Calculated properties

When triclinic Y36VW5O72 (#2) is calculated with DFT-r2SCAN, the calculated electronic band gap is 0.00 eV.